{"formula": "TiNbO4", "sg": "I-4m2, No. 119", "case": "(100) face, 3.9 Å thin film", "xc": "HSEsol", "remark": "doubtful: this k-mesh is coarse for a metal", "work function [eV]": 3.86}
{"formula": "Au2Ni3Sn2", "sg": "C2/m, No. 12", "case": "(001) face, 15.1 Å thin film", "xc": "DFT (PBE)", "work function [eV]": 4.36}
{"formula": "Co", "sg": "Fm-3m", "case": "(001) surface, 15.6 Å film", "xc": "DFT (PBEsol)", "work function [eV]": 4.78, "lab value": "Co (fcc, Fm-3m): work function 5 eV"}
{"formula": "HfSnS2Se2", "sg": "Pm", "case": "sheet, 1 layer", "xc": "DFT-LDA", "remark": "doubtful", "work function [eV]": 6.02}